Relaxed structures from a DFT study of an O vacancy near the interface of HfO2 on In-terminated InP(001)

They can include metastable forms and reference structures, such as a clean host or a free molecule. Learned potentials proposed many of the starting structures, and made any amorphous part.

A periodic cell (H2Hf40In48O90P40, charge -2), relaxed in r2SCAN:
220
Lattice="11.8136 0 0 0 11.8136 0 -0.8021 0.7051 27.9106" pbc="T T T"
H 9.371 10.504 0.016
O 1.273 1.65 0.159
In 9.295 5.333 0.187
In 11.537 8.804 0.235
In 5.29 9.175 0.282
In 8.647 0.161 0.617
In 11.256 3.286 0.635
In 2.668 0.111 1.087
P 6.95 4.641 1.483
P 3.873 7.556 1.612
P 9.847 7.56 1.62
P 1.198 4.812 1.715
P 4.213 1.917 1.81
P 6.85 10.556 1.806
P 0.949 10.381 1.937
P 9.946 1.687 2.112
In 5.44 6.043 3.001
In 11.407 6.186 3.145
In 8.437 9.066 3.14
In 2.594 3.338 3.221
In 8.314 3.281 3.203
In 5.501 0.25 3.316
In 2.553 8.957 3.307
In 11.413 0.146 3.44
P 6.938 7.531 4.571
P 1.16 1.735 4.69
P 4.076 4.725 4.748
P 9.91 4.695 4.651
P 4.001 10.541 4.735
P 6.981 1.732 4.77
P 1.041 7.564 4.78
P 9.879 10.465 4.78
In 11.397 3.186 6.102
In 8.438 6.148 6.133
In 5.545 9.033 6.116
In 2.561 0.243 6.209
In 8.476 0.225 6.194
In 5.507 3.216 6.21
In 2.571 6.14 6.22
In 11.413 9.063 6.239
P 1.05 4.651 7.62
P 7.016 10.511 7.627
P 4.037 1.731 7.677
P 9.99 1.679 7.653
P 7.009 4.671 7.689
P 4.062 7.627 7.68
P 9.928 7.575 7.671
P 1.078 10.582 7.689
In 5.559 12.033 9.048
In 2.522 3.216 9.106
In 8.511 3.162 9.109
In 11.437 6.126 9.13
In 2.579 9.112 9.141
In 8.514 9.085 9.148
In 5.536 6.155 9.169
In 11.428 12.028 9.204
P 7.051 1.631 10.557
P 1.089 1.76 10.634
P 10.007 4.61 10.586
P 3.967 4.702 10.598
P 1.077 7.643 10.61
P 7.067 7.607 10.633
P 4.094 10.614 10.556
P 10.007 10.486 10.701
In 5.513 3.148 11.899
In 5.603 9.174 12.009
In 2.624 12.101 12.007
In 8.542 6.045 12.066
In 2.545 6.231 12.126
In 8.53 12.015 12.115
In 11.454 3.221 12.169
In 11.453 8.988 12.27
P 6.987 4.533 13.355
P 4.153 1.684 13.536
P 4.124 7.779 13.492
P 1.268 10.611 13.511
P 9.882 1.779 13.584
P 7.048 10.53 13.628
P 1.026 4.819 13.661
P 10 7.362 13.698
In 2.928 3.539 14.672
In 5.711 6.214 14.681
In 11.286 11.898 14.738
In 8.428 8.884 15.021
In 2.912 9.385 15.055
In 5.706 12.134 15.086
In 8.281 3.191 15.187
O 10.274 10.098 15.23
O 4.109 5.157 15.557
In -0.418 6.12 15.564
O 7.139 7.19 15.892
O 6.95 1.653 16.01
O 4.334 10.66 16.061
H 1.945 8.544 16.214
O 2.47 3.264 16.692
O -0.212 11.83 16.794
O 10.728 4.684 16.952
O 1.166 5.773 17.047
O 11.264 7.77 16.978
Hf 10.763 9.819 17.121
O 8.636 9.078 17.172
Hf 3.187 5.206 17.346
O 4.874 1.222 17.734
Hf 8.98 4.137 17.829
O 6.732 11.323 17.757
O 9.054 1.993 17.869
O 3.195 7.18 17.886
Hf 7.369 7.424 17.905
O 7.02 3.798 18.037
Hf 4.747 10.949 17.986
Hf 6.994 1.607 18.153
Hf 3.073 2.034 18.233
O 0.775 9.469 18.222
O 0.715 2.328 18.309
Hf 1.031 7.458 18.343
O 5.872 8.82 18.258
O 9.76 11.11 18.317
Hf 10.882 1.064 18.442
O 4.269 3.881 18.362
Hf 0.27 4.225 18.535
O 2.824 11.779 18.483
O 5.814 6.319 18.685
O 8.655 5.94 18.781
Hf 8.032 10.288 19.005
O 2.003 5.079 19.182
O 10.249 3.72 19.294
Hf 4.419 7.725 19.412
O 8.347 8.234 19.513
Hf 5.763 4.453 19.599
O 4.002 9.787 19.555
O 0.348 11.695 19.601
Hf 1.861 10.361 19.717
O 6.149 2.508 19.92
O 7.698 12.29 19.875
O -0.363 7.081 19.951
O 2.176 8.138 20.011
O 3.073 2.5 20.152
O 10.424 1.406 20.542
O 4.138 5.527 20.59
Hf 9.468 6.911 20.58
O 9.53 10.153 20.6
O 0.348 4.109 20.669
O 6.77 9.885 20.657
O 4.99 12.091 20.731
Hf 2.298 4.36 21.15
Hf 10.309 3.288 21.333
Hf 11.008 11.424 21.311
Hf 6.758 1.371 21.44
O 4.876 7.988 21.416
O 0.596 9.839 21.395
O 6.505 4.977 21.506
O 9.326 5.127 21.53
Hf 4.956 10.216 21.502
O 2.865 11.044 21.546
Hf 3.393 1.267 21.771
Hf 1.023 7.746 21.765
O 8.259 2.714 21.971
Hf 8.236 9.91 22.079
O 2.025 2.727 22.322
O 8.498 7.889 22.251
O 1.931 5.97 22.39
Hf 5.039 6.134 22.397
O 5.004 2.111 22.553
O 6.713 11.385 22.649
O 0.53 12.229 22.613
O 9.646 11.247 22.828
O -0.535 7.666 22.875
O -0.539 3.314 23.099
Hf 7.882 4.513 23.133
O 4.007 4.564 23.195
O 2.191 8.658 23.165
Hf 1.7 10.657 23.315
O 4.619 10.103 23.485
O 2.785 0.76 23.775
O 6.616 6.081 23.817
Hf 0.849 2.029 23.908
O 9.185 5.871 24.08
O 4.127 6.856 24.199
O 8.12 9.745 24.152
O 6.598 3.27 24.328
O -0.022 10 24.275
Hf 4.63 2.991 24.461
O 9.016 3.38 24.527
Hf 2.39 5.638 24.529
Hf 8.191 7.643 24.452
O 0.371 5.918 24.637
Hf 6.309 10.808 24.638
O 10.902 0.837 24.713
O 2.319 3.541 24.709
O 6.165 8.462 24.785
Hf 9.92 10.765 24.79
Hf 10.621 4.604 24.883
Hf 0.022 8.025 24.888
O 5.29 0.858 24.957
Hf 3.778 8.783 24.97
O 2.488 10.363 25.186
O 8.005 11.965 25.241
O 9.886 8.502 25.292
O 2.071 7.567 25.525
Hf 7.867 2.11 25.583
O 0.041 3.09 25.641
Hf 5.66 6.572 25.764
Hf 3.472 12.068 25.835
O 4.973 4.653 25.927
O 1.502 1.134 25.965
O 4.886 10.401 26.132
O 7.576 6.779 26.299
O 3.773 2.361 26.435
Hf -0.612 1.194 26.617
Hf 1.857 3.19 26.696
O 10.341 5.057 26.731
O 2.201 5.161 26.722
O 4.457 7.83 26.734
O 10.627 11.059 26.739
O 9.431 2.04 26.911
O 0.084 8.197 27.036
O 6.745 2.29 27.256
In 1.671 6.983 27.714
In 5.134 3.532 27.826
O 3.193 11.562 27.788

A periodic cell (H2Hf40In48O90P40, charge +2), relaxed in r2SCAN:
220
Lattice="11.8136 0 0 0 11.8136 0 -0.8021 0.7051 27.9106" pbc="T T T"
O 1.274 1.661 0.169
In 9.101 5.612 0.212
In 11.623 8.867 0.225
In 5.231 9.358 0.307
H 9.731 10.519 0.439
In 8.795 0.205 0.635
In 11.553 3.173 0.788
In 2.684 0.194 1.144
P 7.127 4.524 1.508
P 1.339 4.908 1.648
P 10.028 7.514 1.641
P 3.979 7.595 1.613
P 6.943 10.606 1.739
P 4.292 1.952 1.839
P 1.012 10.398 1.96
P 10.011 1.774 2.162
In 5.633 6.123 2.978
In 8.473 9.055 3.091
In 2.665 3.405 3.228
In 11.562 6.144 3.217
In 5.606 0.264 3.315
In 2.641 8.976 3.325
In 8.417 3.281 3.376
In 11.491 0.188 3.461
P 7.043 7.567 4.592
P 1.263 1.766 4.682
P 10.033 4.719 4.725
P 4.215 4.775 4.678
P 9.937 10.459 4.71
P 4.098 10.562 4.725
P 7.048 1.711 4.82
P 1.146 7.577 4.798
In 5.617 9.061 6.143
In 8.556 0.183 6.209
In 2.654 0.26 6.206
In 5.571 3.244 6.209
In 11.521 3.183 6.157
In 2.698 6.146 6.216
In 8.53 6.178 6.167
In 11.475 9.086 6.216
P 10.067 1.667 7.642
P 1.19 4.656 7.644
P 4.115 1.753 7.672
P 7.079 4.692 7.675
P 4.15 7.633 7.692
P 10.007 7.61 7.673
P 7.093 10.509 7.67
P 1.147 10.598 7.657
In 5.622 0.245 9.056
In 8.578 3.164 9.072
In 11.514 6.135 9.1
In 2.629 9.117 9.12
In 2.641 3.212 9.156
In 5.618 6.158 9.182
In 8.578 9.063 9.186
In 11.504 12.028 9.193
P 4.141 10.623 10.529
P 7.116 1.68 10.56
P 1.153 1.756 10.639
P 10.056 4.621 10.555
P 1.128 7.642 10.585
P 4.096 4.701 10.662
P 7.13 7.582 10.682
P 10.096 10.476 10.701
In 5.62 3.158 11.994
In 5.635 9.184 11.991
In 8.558 11.975 12.03
In 2.669 12.075 12.003
In -0.234 3.317 12.112
In 8.642 6.04 12.094
In 2.567 6.217 12.102
In -0.305 8.943 12.275
P 4.118 7.781 13.42
P 4.173 1.688 13.536
P 10.071 1.695 13.489
P 1.336 10.552 13.514
P 7.104 4.574 13.565
P 7.055 10.6 13.581
P 1.04 4.87 13.674
P 9.999 7.39 13.739
In 2.902 3.521 14.644
In 5.638 6.292 14.73
In 11.348 11.766 14.739
In 8.162 2.619 14.754
In 8.353 8.929 14.992
In 2.96 9.32 15.076
In 5.623 12.077 15.082
O 10.193 10.087 15.272
O 4.06 5.158 15.543
In 11.254 6.067 15.611
O 6.802 7.635 15.791
O 6.974 1.571 16.013
O 4.379 10.621 16.081
H 2.027 8.536 16.299
O 2.498 3.16 16.665
O 10.748 4.283 16.67
O -0.239 11.736 16.794
O 11.255 7.752 16.981
O 1.051 5.727 17.086
O 8.545 5.929 17.077
Hf 10.71 9.753 17.161
Hf 3.118 5.139 17.325
O 8.628 9.091 17.257
O 4.974 1.189 17.741
O 9.116 1.976 17.727
Hf 8.988 4.123 17.669
Hf 7.421 7.371 17.773
O 6.816 11.289 17.842
O 3.21 7.082 17.924
Hf 4.821 10.884 18.01
O 7.075 3.715 18.097
Hf 3.169 2.003 18.205
O 0.728 9.477 18.244
Hf 7.053 1.552 18.252
O 0.591 2.37 18.276
O 4.307 3.878 18.307
Hf 1.024 7.47 18.343
O 5.873 8.858 18.284
Hf 10.905 1.013 18.37
O 2.869 11.766 18.439
Hf 0.173 4.244 18.503
O 9.811 11.018 18.514
O 5.936 6.306 18.762
O 1.984 4.922 19.135
Hf 8.036 10.14 19.057
O 10.022 4.243 19.291
Hf 4.477 7.717 19.384
O 8.477 7.753 19.516
Hf 5.743 4.426 19.608
O 3.997 9.78 19.566
O 0.387 11.775 19.623
Hf 1.856 10.398 19.678
O 6.148 2.469 19.948
O -0.244 7.066 19.944
O 2.192 8.166 19.994
O 7.737 12.252 19.978
O 3.082 2.492 20.127
O 10.364 1.496 20.44
O 0.256 4.044 20.608
O 4.09 5.449 20.59
O 6.758 9.799 20.671
O 9.506 9.857 20.711
O 4.977 12.071 20.739
Hf 2.216 4.298 21.089
Hf 9.679 7.151 21.084
Hf 10.892 11.433 21.204
Hf 10.217 3.365 21.293
O 0.527 9.866 21.344
O 4.838 7.947 21.407
Hf 6.734 1.377 21.493
O 6.447 4.931 21.549
Hf 4.905 10.203 21.489
O 2.808 11.055 21.518
O 9.284 5.262 21.663
Hf 1.025 7.781 21.657
Hf 3.346 1.257 21.752
O 8.22 2.771 21.998
Hf 8.134 9.96 22.162
O 1.909 2.674 22.253
O 1.787 5.946 22.343
Hf 4.966 6.097 22.372
O 8.315 7.948 22.449
O 4.948 2.1 22.558
O 11.076 7.645 22.573
O 0.35 12.223 22.571
O 6.623 11.381 22.678
O 9.531 11.33 22.78
O 11.119 3.325 23.062
O 2.165 8.7 23.069
O 3.9 4.537 23.223
Hf 7.835 4.555 23.158
Hf 1.567 10.679 23.236
O 4.538 10.12 23.468
O 2.657 0.739 23.72
Hf 0.661 2.075 23.826
O 6.505 6.073 23.856
O 3.997 6.822 24.145
O 9.049 5.931 24.247
O 8.026 9.796 24.236
O -0.186 9.95 24.172
O 6.553 3.222 24.322
Hf 4.594 2.989 24.44
Hf 2.197 5.649 24.397
Hf 8.01 7.705 24.543
O 8.954 3.439 24.625
O 2.062 3.576 24.626
O 10.759 0.904 24.708
O 0.094 5.951 24.694
Hf 6.179 10.82 24.674
O 6.006 8.485 24.824
Hf 9.835 10.834 24.759
Hf -0.137 8.039 24.931
Hf 3.64 8.792 24.867
O 5.165 0.839 24.953
O 2.331 10.361 25.13
Hf 10.36 4.713 25.236
O 1.912 7.569 25.329
O 7.9 11.967 25.314
O 9.761 8.47 25.375
Hf 7.8 2.108 25.617
Hf 5.457 6.528 25.725
O -0.163 3.212 25.766
Hf 3.317 12.074 25.759
O 1.359 1.208 25.879
O 4.976 4.593 25.984
O 4.715 10.379 26.121
O 3.652 2.384 26.345
O 7.344 6.843 26.379
Hf -0.653 1.191 26.61
Hf 1.785 3.251 26.607
O 2.157 5.214 26.619
O 4.138 7.708 26.661
O 10.636 11.052 26.671
O 9.362 1.981 26.968
O 0.142 8.242 26.995
O 9.793 5.091 27.156
O 6.713 2.253 27.289
In 1.939 7.139 27.534
O 3.085 11.648 27.743
In 5.103 3.463 27.83

A periodic cell (H2Hf40In48O90P40), relaxed in r2SCAN:
220
Lattice="11.8136 0 0 0 11.8136 0 -0.8021 0.7051 27.9106" pbc="T T T"
O 1.286 1.644 0.177
In 9.091 5.591 0.2
In 11.658 8.806 0.216
In 5.196 9.354 0.323
H 9.661 10.497 0.384
In 8.768 0.189 0.621
In 11.524 3.132 0.748
In 2.667 0.191 1.155
P 7.101 4.514 1.492
P 1.304 4.88 1.625
P 10.007 7.507 1.623
P 3.946 7.577 1.606
P 6.911 10.601 1.746
P 4.282 1.947 1.842
P 0.993 10.383 1.955
P 9.982 1.757 2.155
In 5.605 6.11 2.963
In 8.448 9.046 3.079
In 2.631 3.396 3.21
In 11.534 6.122 3.193
In 5.577 0.259 3.318
In 2.614 8.964 3.319
In 11.461 0.171 3.45
In 8.383 3.27 3.355
P 7.011 7.559 4.573
P 1.224 1.76 4.664
P 9.988 4.715 4.699
P 4.178 4.771 4.662
P 9.901 10.453 4.701
P 4.061 10.558 4.714
P 7.016 1.714 4.809
P 1.106 7.566 4.774
In 11.469 3.176 6.132
In 5.583 9.056 6.123
In 8.52 0.188 6.199
In 2.61 0.255 6.192
In 5.533 3.243 6.199
In 2.656 6.143 6.2
In 8.493 6.171 6.156
In 11.44 9.074 6.202
P 10.025 1.669 7.627
P 4.063 1.758 7.644
P 1.12 4.667 7.601
P 7.047 10.515 7.637
P 1.1 10.598 7.635
P 7.037 4.693 7.66
P 4.102 7.643 7.662
P 9.969 7.605 7.651
In 5.567 0.243 9.031
In 2.56 3.217 9.111
In 8.541 3.174 9.074
In 11.471 6.139 9.103
In 2.585 9.124 9.108
In 5.562 6.163 9.161
In 8.546 9.082 9.155
In 11.453 12.021 9.188
P 7.056 1.673 10.512
P 10.026 4.628 10.549
P 4.079 10.638 10.516
P 1.101 1.76 10.604
P 3.982 4.73 10.583
P 7.083 7.611 10.615
P 1.075 7.67 10.576
P 10.049 10.474 10.683
In 5.53 3.183 11.883
In 5.586 9.18 11.953
In 8.522 12.012 12.018
In 2.575 12.069 12.004
In -0.315 3.257 12.133
In 8.563 6.058 12.055
In 2.515 6.244 12.096
In -0.342 8.974 12.297
P 6.979 4.583 13.357
P 4.064 7.826 13.423
P 4.092 1.729 13.46
P 9.932 1.728 13.454
P 7.024 10.575 13.523
P 0.998 4.874 13.65
P 1.281 10.586 13.591
P 9.972 7.382 13.717
In 2.891 3.577 14.638
In 5.65 6.294 14.618
In 11.223 11.849 14.737
In 5.577 12.111 14.932
In 8.349 3.091 14.992
In 8.352 8.944 14.972
In 3.011 9.405 15.13
O 10.141 10.124 15.29
O 4.077 5.193 15.523
In 11.298 6.121 15.627
O 6.934 1.567 15.832
O 6.841 7.58 15.768
O 4.474 10.67 16.138
H 2.134 8.601 16.385
O 2.492 3.244 16.66
O 10.926 4.358 16.729
O -0.364 11.79 16.815
O 11.301 7.842 16.944
O 1.139 5.823 17.134
O 8.758 6.068 17.163
Hf 10.686 9.812 17.193
Hf 3.194 5.182 17.338
O 8.619 9.178 17.292
Hf 9.051 4.193 17.532
O 4.915 1.252 17.626
Hf 7.436 7.397 17.751
Hf 7.018 1.736 17.851
O 9.071 1.89 17.855
O 7.113 3.854 18.016
O 3.278 7.108 17.974
Hf 4.881 11.002 18.097
Hf 3.133 2.062 18.206
O 0.736 9.555 18.242
O 0.687 2.327 18.309
O 4.4 3.866 18.267
Hf 1.048 7.554 18.336
O 5.958 8.921 18.284
O 6.884 11.495 18.273
Hf 10.898 1.069 18.451
Hf 0.252 4.228 18.492
O 2.909 11.817 18.497
O 5.986 6.315 18.794
O 9.911 10.974 18.757
O 2.104 4.774 19.109
O 10.12 4.03 19.221
Hf 8.079 10.06 19.218
Hf 4.555 7.768 19.383
O 8.451 7.791 19.509
Hf 5.821 4.374 19.596
O 4.039 9.803 19.568
Hf 1.867 10.442 19.697
O 0.427 11.815 19.683
O 6.413 2.367 19.844
O -0.219 7.131 19.938
O 2.208 8.214 19.987
O 3.231 2.499 20.148
O 10.403 1.517 20.49
O 0.306 4.134 20.631
O 4.142 5.367 20.593
O 8.142 11.724 20.718
O 5.075 12.032 20.7
O 6.713 9.62 20.758
O 9.603 9.558 20.855
Hf 2.273 4.269 21.09
Hf 9.674 7.299 21.105
Hf 10.801 11.376 21.149
Hf 10.249 3.413 21.252
O 4.774 7.901 21.425
O 0.54 9.866 21.355
Hf 6.846 1.296 21.468
O 6.471 4.89 21.546
Hf 4.92 10.172 21.528
O 2.85 11.064 21.526
O 9.295 5.303 21.627
Hf 1.06 7.784 21.644
Hf 3.42 1.244 21.748
O 8.254 2.766 22.006
O 1.932 2.619 22.211
Hf 8.122 10.051 22.208
O 1.851 5.952 22.326
Hf 4.966 6.053 22.361
O 8.286 7.957 22.49
O 0.322 12.195 22.545
O 5.032 2.053 22.559
O 11.135 7.637 22.636
O 6.539 11.352 22.761
O 9.642 11.235 22.862
O 11.149 3.335 23.058
Hf 7.873 4.555 23.119
O 2.187 8.708 23.056
O 3.911 4.483 23.221
Hf 1.552 10.685 23.215
O 4.519 10.084 23.504
O 2.666 0.727 23.714
Hf 0.645 2.037 23.778
O 6.512 6.053 23.846
O 3.999 6.789 24.139
O -0.151 9.93 24.225
O 6.581 3.208 24.342
O 9.065 5.932 24.252
O 8.006 9.798 24.274
Hf 4.64 2.946 24.437
Hf 2.2 5.615 24.371
Hf 7.995 7.697 24.53
O 8.978 3.42 24.601
O 2.028 3.553 24.603
O 10.757 0.881 24.728
O 0.112 5.894 24.674
Hf 6.163 10.795 24.72
O 5.995 8.463 24.849
Hf 9.85 10.77 24.81
Hf -0.154 7.994 24.861
Hf 3.612 8.771 24.855
O 5.148 0.818 24.983
O 2.321 10.35 25.127
Hf 10.37 4.69 25.219
O 1.888 7.545 25.287
O 7.896 11.963 25.343
O 9.763 8.482 25.367
Hf 7.835 2.104 25.619
Hf 5.448 6.508 25.713
O -0.177 3.2 25.799
Hf 3.294 12.053 25.756
O 1.357 1.192 25.873
O 4.986 4.569 25.977
O 4.685 10.351 26.15
O 3.649 2.376 26.344
O 7.332 6.819 26.378
Hf -0.642 1.173 26.611
Hf 1.778 3.236 26.58
O 2.172 5.191 26.611
O 4.102 7.662 26.657
O 10.655 11.036 26.721
O 9.383 1.99 26.991
O 0.136 8.178 26.978
O 9.776 5.075 27.144
O 6.721 2.251 27.285
In 1.942 7.117 27.496
In 5.088 3.441 27.811
O 3.058 11.643 27.751

A periodic cell (H2Hf40In48O90P40, charge -2), relaxed in r2SCAN:
220
Lattice="11.8136 0 0 0 11.8136 0 -0.8021 0.7051 27.9106" pbc="T T T"
In 9.19 5.558 0.112
O 1.28 1.608 0.21
In 5.284 9.171 0.191
In 11.612 8.832 0.258
In 8.854 0.151 0.612
H 9.837 10.459 0.606
In 11.563 3.131 0.74
In 2.731 0.097 1.077
P 7.164 4.526 1.446
P 10.015 7.447 1.636
P 3.983 7.529 1.611
P 6.955 10.524 1.647
P 1.311 4.856 1.686
P 4.282 1.923 1.768
P 1.042 10.359 1.959
P 10.026 1.749 2.144
In 5.642 6.074 2.963
In 8.467 9.02 3.063
In 5.618 0.208 3.219
In 2.667 3.339 3.216
In 11.537 6.101 3.233
In 8.409 3.256 3.326
In 2.657 8.93 3.316
In 11.505 0.157 3.436
P 7.032 7.539 4.573
P 1.249 1.734 4.679
P 4.208 4.735 4.658
P 9.992 4.683 4.715
P 9.934 10.432 4.679
P 4.106 10.545 4.68
P 7.028 1.677 4.752
P 1.135 7.554 4.781
In 11.486 3.15 6.149
In 5.603 9.041 6.127
In 2.653 0.227 6.191
In 8.543 0.17 6.177
In 5.569 3.203 6.195
In 2.684 6.122 6.207
In 8.502 6.149 6.174
In 11.461 9.061 6.214
P 10.037 1.644 7.633
P 4.092 1.736 7.646
P 1.136 4.652 7.599
P 7.069 10.507 7.626
P 1.132 10.582 7.636
P 7.052 4.664 7.67
P 4.126 7.628 7.669
P 9.981 7.59 7.654
In 5.604 0.235 9.057
In 8.557 3.148 9.109
In 2.595 3.22 9.118
In 11.474 6.112 9.121
In 2.606 9.111 9.139
In 5.581 6.145 9.195
In 8.546 9.062 9.169
In 11.486 12.006 9.208
P 4.11 10.636 10.529
P 7.061 1.675 10.554
P 1.135 1.766 10.603
P 10.033 4.607 10.577
P 4.008 4.706 10.608
P 1.09 7.637 10.571
P 7.1 7.594 10.643
P 10.043 10.473 10.673
In 2.661 0.321 12.027
In 5.578 3.213 11.994
In 5.577 9.153 12.006
In 8.518 5.978 12.125
In 2.547 6.238 12.128
In 8.546 12.021 12.065
In -0.302 3.225 12.172
In 11.458 8.953 12.266
P 9.912 1.76 13.522
P 6.928 4.631 13.514
P 4.103 7.756 13.46
P 1.269 10.606 13.456
P 7.048 10.557 13.549
P 4.154 1.744 13.579
P 1.031 4.841 13.673
P 10.002 7.335 13.7
In 2.99 3.675 14.735
In 11.249 11.826 14.669
In 5.857 6.543 14.968
In 8.305 8.806 14.973
In 2.911 9.374 15.001
In 5.73 12.133 15.055
In 8.352 3.148 15.183
O 10.208 10.04 15.188
O 4.12 5.284 15.621
In 11.292 6.079 15.64
O 7.062 1.556 16.002
O 4.329 10.675 16.038
H 1.888 8.643 16.183
O -0.245 11.777 16.728
O 2.526 3.353 16.767
O 8.535 6.128 16.813
O 10.799 4.487 16.907
O 11.208 7.739 17.037
O 1.153 5.793 17.1
O 8.512 9.029 17.11
Hf 10.692 9.764 17.072
Hf 3.31 5.29 17.446
O 4.911 1.249 17.725
O 6.712 11.325 17.75
Hf 8.911 4.404 17.762
O 7.006 3.729 17.889
O 3.081 7.3 17.917
Hf 7.404 7.288 17.931
O 9.153 2.117 17.967
Hf 4.728 10.983 17.955
Hf 7.096 1.633 18.115
Hf 3.17 2.109 18.236
O 0.716 9.481 18.226
O 9.682 11.077 18.235
Hf 10.872 1.025 18.332
O 0.616 2.35 18.294
O 5.907 8.813 18.3
O 4.339 3.889 18.443
O 5.532 6.283 18.358
Hf 0.986 7.464 18.38
Hf 0.251 4.25 18.527
O 2.82 11.827 18.498
Hf 7.968 10.221 18.929
O 1.98 5.13 19.237
O 10.167 4.338 19.407
O 7.924 5.727 19.372
Hf 4.403 7.751 19.373
O 8.495 8.144 19.423
Hf 5.984 4.558 19.534
O 3.98 9.812 19.536
O 0.292 11.709 19.589
Hf 1.82 10.393 19.685
O 6.239 2.582 19.907
O 7.691 12.272 19.86
O -0.417 7.079 20.067
O 2.112 8.202 20.057
O 3.043 2.531 20.181
O 10.399 1.518 20.497
O 4.176 5.608 20.557
Hf 9.364 6.756 20.627
O 6.768 9.835 20.63
O 9.494 10.21 20.558
O 0.384 3.973 20.696
O 4.972 12.114 20.718
Hf 2.323 4.356 21.139
Hf 10.336 3.377 21.316
Hf 10.937 11.516 21.271
Hf 6.764 1.377 21.381
O 4.894 8.012 21.406
O 0.512 9.89 21.433
Hf 4.937 10.23 21.449
O 2.809 11.08 21.522
O 6.455 4.92 21.598
Hf 0.921 7.791 21.742
Hf 3.354 1.271 21.752
O 9.291 5.102 21.798
Hf 8.231 9.894 22.021
O 8.221 2.689 22.055
O 8.474 7.84 22.232
O 1.997 2.732 22.363
O 1.799 5.974 22.407
Hf 5.011 6.147 22.355
O 4.974 2.103 22.55
O 6.713 11.358 22.62
O 0.47 12.288 22.614
O 9.615 11.252 22.827
O -0.558 7.648 22.977
O 3.91 4.566 23.148
O 2.228 8.719 23.081
O -0.64 3.391 23.205
Hf 7.828 4.455 23.179
Hf 1.622 10.676 23.274
O 4.566 10.161 23.434
O 2.776 0.779 23.781
O 6.57 6.095 23.844
Hf 0.757 2.084 23.898
O 8.103 9.704 24.098
O 4.047 6.824 24.162
O 9.097 5.851 24.27
O -0.078 9.977 24.287
Hf 4.552 2.982 24.375
O 6.507 3.252 24.372
Hf 2.243 5.652 24.435
Hf 8.101 7.641 24.423
Hf 6.284 10.751 24.58
O 10.846 0.861 24.723
O 8.92 3.322 24.668
O 2.185 3.578 24.716
O 6.075 8.491 24.724
O 0.193 5.861 24.829
Hf 3.694 8.807 24.827
Hf 9.874 10.745 24.772
Hf -0.103 8.004 24.928
O 5.339 0.853 24.971
Hf 10.436 4.579 25.112
O 2.424 10.373 25.153
O 7.966 11.836 25.337
O 1.976 7.561 25.392
O 9.787 8.486 25.38
Hf 7.707 1.997 25.579
Hf 5.528 6.567 25.703
O -0.076 3.156 25.822
Hf 3.462 12.064 25.763
O 1.451 1.175 25.949
O 4.951 4.661 25.966
O 4.826 10.383 26.061
O 7.425 6.889 26.321
O 3.743 2.356 26.359
Hf -0.632 1.139 26.614
Hf 1.855 3.206 26.691
O 2.203 5.168 26.748
O 4.287 7.822 26.664
O 10.658 11.011 26.709
O 9.335 1.844 26.938
O 9.836 4.992 27.089
O 0.124 8.175 27.09
O 6.742 2.236 27.307
In 1.857 7.077 27.597
O 3.192 11.56 27.736
In 5.139 3.487 27.773
